Calculated properties

rev-vdW-DF2 run on layer of atomic O on the Ni/Si-terminated NiSi(111) surface, axes b < a < c, 10.4 O atoms/nm² (remark: this method missed its lab check on pure metals; the layer reconstructs the surface, and other reconstructions may be lower) finished: mean adsorption energy per O atom (O taken from gaseous H2O minus H2, negative if exothermic) = -1.22 eV
r²SCAN+rVV10 on rescaled rev-vdW-DF2 geometries run on layer of atomic O on the stepped Ir(211) surface, 9.6 × 10¹⁴ O atoms/cm² (remark: the same calculation in rev-vdW-DF2 missed its lab check on pure metals) finished: mean adsorption energy per O atom (O taken from gaseous H2O minus H2, negative if exothermic) = 0.69 eV